Calculated properties

crystal; space group; case; theory; longitudinal modulus along the plane normal [GPa]
CaF2; Fm-3m; cleavage on the (100) plane, fluorite-type structure, a cut that shares one atomic plane's atoms between the two sides, with F outermost on both sides; DFT-r2SCAN; 172